Computed values

When the (110) surface of Cs2NaTiBr6 (space group Fm-3m) (11.5 Å film) is calculated with HSE06 hybrid DFT, the valence band maximum below the vacuum level is 6.1 eV.